DFT results

We ran SCAN on the silver bromide AgBr<sub>3</sub> in R-3m, rhombohedral (remark: doubtful: it includes the strain energy of another functional's geometry) and found that its formation enthalpy is -0.35 eV atom⁻¹.
We ran PBEsol on Ni<sub>3</sub>PdGeSi (11-20) in P3m1, trigonal (5.9 Å thick film) and found that its mean density of states in a window of roughly ±0.2 eV centred on E<sub>F</sub> is 0.683 states/eV per atom.
We ran HSE06 on Zr substituting for V in paramontroseite VO2 in Pnma (1 in 8) (remark: doubtful: the cells may differ in a second way, such as a distortion that only some of them made, so their differences needn't come from the stated change) and found that its largest single-site spin moment (m<sub>max</sub>) is 1.188 μ_B.
When Na<sub>2</sub>CN<sub>2</sub> in C2/m, monoclinic is calculated with sX-LDA, the calculated energy gap is 3.43 eV.
As measured, BaSi2 (Pnma) has a band gap of 1.3 eV (orthorhombic BaSi2 type, 300 K, indirect). When orthorhombic BaSi2 in Pnma is calculated with LDA, the calculated largest gap near E<sub>F</sub> is 0.738 eV and the calculated energy of the lowest unoccupied state relative to the highest occupied state is 0.738 eV.
We ran HISS on the (11-20) surface of Mn-Fe-Co compound Mn<sub>3</sub>Fe<sub>2</sub>Co<sub>2</sub> in R-3m, rhombohedral (3.6 Å thick film) and found that its mean density of states in a window of roughly ±0.2 eV centred on E<sub>F</sub> is 0.209 states/eV per atom, its spin polarization near E<sub>F</sub> is -1.93 % and its largest single-site spin moment (m<sub>max</sub>) is 4.134 μ_B.
We ran r2SCAN on the (100) surface of barium calcium antimonide BaCaSb in P4/nmm, tetragonal (12.3 Å thick film) and found that its work function Φ is 2.66 eV.
We ran PBEsol on the Sr-Ta-Ir-Al compound SrTaIr<sub>2</sub>Al in I-4m2, tetragonal and found that its mean density of states in a window of roughly ±0.4 eV centred on E<sub>F</sub> is 0.741 states/eV per atom.
We ran PBEsol on Sb<sub>Cu</sub> in T′-CuLa<sub>2</sub>O<sub>4</sub> (substituted fraction x = 1/5) (remark: doubtful: the average over energy may be far from the value at the Fermi level itself, and can even change the other way) and found that its mean density of states in a window of roughly ±0.4 eV centred on E<sub>F</sub> is 0.106 states/eV per atom.
We ran BEEF-vdW on the Mn-Fe-Au-Zn compound MnFeAu<sub>4</sub>Zn<sub>2</sub> in P4/mmm, tetragonal (remark: doubtful) and found that its spin-orbit-induced magnetic anisotropy energy (positive for an easy axis) is -0.042 meV atom⁻¹ and its K<sub>u</sub> is -0.447 MJ/m³.
We ran rVV10 on Mo3S3SeTe2 in Cm and found that its bulk elastic modulus is 48 GPa.
When the (010) surface of IrPtGe2 in P21/m (5.5 Å film) is calculated with r2SCAN, the surface formation energy is 1.60 J m⁻².